First-principles data

Q: What does r2SCAN with HSE06 band edges give for the point defect V_{Ag} in orthorhombic disilver sulfate (at the defect's most favorable μ limit) (remark: further charges may be stable)?
A: The midgap formation energy is -0.12 eV.

Q: What does HSE06 give for the point defect Zr_{Zn} in ZnZrNb2O8 (P2) (remark: further charges may be stable)?
A: The E(2+/1+) - E_VBM is 4.02 eV and the E_CBM - E(2+/1+) is 0.84 eV.

Q: What does r2SCAN+rVV10 give for hole self-trapping in ordered InAs0.875P0.125 (F-43m) (remark: no self-trapped carrier was found)?
A: The polaron stabilization energy is 0.00 eV.

Q: What does DD-RSH-CAM give for the point defect N_{Al} in 4H-aluminium nitride (Wyckoff position 2a (0, 0, 0)) (remark: further charges may be stable)?
A: The E(2+/1+) - E_VBM is 2.00 eV, the E_CBM - E(2+/1+) is 4.33 eV, the E(1+/0) - E_VBM is 2.90 eV, the E_CBM - E(1+/0) is 3.43 eV, the E(0/1-) - E_VBM is 3.34 eV and the E_CBM - E(0/1-) is 2.99 eV.

Task: estimate the r2SCAN with HSE06 band edges result for the point defect Li_{Cd} in ordered Cd0.125Zn0.875Se (F-43m).
Answer: E(0/1-) - E_VBM 0.12 eV and E_CBM - E(0/1-) 2.09 eV

Q: What does r2SCAN give for the point defect Vac_{V}^{0} in TiV8 (C2/m) (4i, frac. coords. 0.33 0 0.01, μ_V at the V-rich limit)?
A: The ΔEf is 2.38 eV.

Q: What does r2SCAN give for the (010) surface plane of Bi2OS2 (Cmc21) (terminated by S over Bi)?
A: The E_CBM − ESS (lowest unoccupied surface state) is 0.44 eV and the isotropic surface stress f (tensile positive) is 0.5 N/m.

Q: What does r2SCAN give for a nearest-neighbor Sn_{Ga}–Mg_{Zn} pair in indium gallium zinc oxide (P2/m) (alloy in an ordered configuration)?
A: The pair binding energy (positive = bound) for Mg_{Zn}^{0} + Sn_{Ga}^{1+} -> (Mg_{Zn}–Sn_{Ga})^{1+} is -0.01 eV.